Calculated properties

crystal & case & functional & remark & per-cell infrared absorption intensity for light polarized normal to the surface [km/mol] \\
\hline
α-cristobalite SiO2(101) with 4.9 single silanols per nm² & band of the bend of OH bonded to Si (mixed with the Si-O stretch of OH bonded to Si; one mode per cell) at the reacting site before the step O-HfCl3* + MeOH → O-HfCl2(OMe)* + HCl (earlier: HfCl4 binds at O-H and loses Cl as HCl), 1.6 nm² cell & GGA-PBEsol & not checked against measurements & 50 \\